Calculated properties

an O vacancy decorated with 2 H atoms in the interfacial region of orthorhombic Hf₀.₅Zr₀.₅O₂(100) on amorphous SiO₂ (distance from interface 1 into the amorphous SiO₂: 1.9 Å) was studied in HISS (remark: one site in one model; shallow levels aren't counted; the passivant doesn't stay bonded at the defect; the defect moves or rebonds away from this site), where its lowest-energy charge state with the Fermi level at the valence-band maximum of orthorhombic Hf₀.₅Zr₀.₅O₂ equals 4 e and its lowest-formation-energy charge state at the CBM of orthorhombic Hf₀.₅Zr₀.₅O₂ equals -2 e.

Within PBEsol, the band of the Si-N stretch of NH2 bonded to Si (mixed with the motion of the slab's own bonds; 7 modes per cell) at the reacting site before the step N-H* + MoF6 → N-MoF5* + HF on (0001) face of beta-Si₃N₄ carrying 6.0 NH₂ sites and 6.0 NH sites per nm² (A_cell = 1.5 nm²) (remark: not checked against measurements; other bonds also changed, which the equation doesn't show; rough, from few k-points) is found to have an infrared intensity per cell, sum of the two in-plane polarizations of 570 km/mol.

a free-standing (101) film of 6 cation layers cut from tetragonal (P42/nmc) ZrO2 (indexed on a 3.6 × 3.6 × 5.2 Å cell, with 2 H2O taken up on each face, doped with 2 Y for Zr and 1 O vacancy per 45 Å² cell, dopants in the middle layers) was studied in r2SCAN+rVV10 (remark: not checked against measurements), where its solution energy with chemical potentials set by bixbyite-type Y₂O₃ and m-ZrO₂ equals -0.006 eV per Y.

Within r2SCAN+rVV10, (Mg, Sb) co-doped anatase TiO₂ (1 Mg_Ti + 2 Sb_Ti in 16 f.u.) (energetically preferred among sampled configurations, mechanically free) (remark: this method missed its lab check; the rutile cell can't hold a distortion that may lower it; these methods wrongly put other TiO2 phases below rutile) is found to have a ΔE_tot w.r.t. the rutile-type phase of 52.2 meV per formula unit.

Within r2SCAN ΔSCF, an O atom (neighbours Ga at 1.87 Å (which has 4 O), Ga at 1.88 Å (4 O), Zn at 2.06 Å (4 O), In at 2.35 Å (6 O); 3.94 Å from the defect) at an O vacancy holding one H (charge +1; as H on metal; the missing O was bonded to 1 In and 2 Ga; nearest metals Ga at 1.7 Å, Ga at 2.2 Å, In at 2.3 Å, In at 3.0 Å and Zn at 3.4 Å) in amorphous InGaZnO_x (In/Ga/Zn molar ratio 2/1/1) (remark: not checked against measurements; a learned potential made the glass; without the cell's charged background, about 0.2 eV higher per unit of positive charge) is found to have an EB(O 1s) − ⟨EB(O 1s, defect-free film)⟩ of 0.56 eV.

Within harmonic transition-state theory on r2SCAN+rVV10//rev-vdW-DF2, the reaction AlH3(N(CH3)3)* → AlH2(N(CH3)3)* + H* on Al/Ni-terminated NiAl(110) precovered with 2.4 dmap per nm² (1.64 nm² cell, dmap: 1-dimethylamino-2-propoxide) (remark: the same calculation in rev-vdW-DF2 missed its lab check on clean surfaces' barriers; the layer has a lower arrangement that the search missed; may be too fast, as any rise to the separated fragments isn't counted) is found to have a log10(kf/s⁻¹) at 200 °C of 12.3, a log10(kf/s⁻¹) at 300 °C of 12.5 and a log10(kf/s⁻¹) at 400 °C of 12.6.

Within HSE06 on r2SCAN geometries, an O atom (bonded to 1 Ga and 3 Zn; 3.99 Å from the defect) at interstitial H (charge +1; as a hydroxyl; nearest metals Zn at 2.4 Å, Ga at 2.4 Å, Zn at 2.5 Å, Zn at 2.7 Å and Ga at 2.9 Å) in amorphous Ga-Zn oxide (Ga:Zn = 1:2) (remark: such values missed their lab check; a learned potential made the glass) is found to have a nuclear quadrupole coupling constant C_Q of ¹⁷O of 1.89 MHz.

An O atom (of a hydroxyl; neighbours In at 2.09 Å (which has 5 O), In at 2.28 Å (6 O); H at 0.977 Å; 0.98 Å from the defect) at interstitial H (charge +1; as a hydroxyl; nearest metals In at 2.4 Å, In at 2.6 Å, Ga at 2.7 Å, In at 3.1 Å and In at 3.3 Å) in amorphous InGaZnO_x (In/Ga/Zn molar ratio 2/2/1) (spectrum broadened by 1 eV, photon energies calibrated using the experimental ZnO peak) was studied in LAK with a full core hole on r2SCAN geometries (remark: not checked against measurements; a learned potential made the glass; includes a lasting rearrangement of the glass), where its oxygen K-edge photoabsorption cross section at peak 1 of 3 equals 0.89 Mb, its σ_abs at O K-edge peak 2 of 3 equals 0.98 Mb and its photoabsorption cross-section σ at the 3rd of 3 O K-edge peaks equals 0.48 Mb.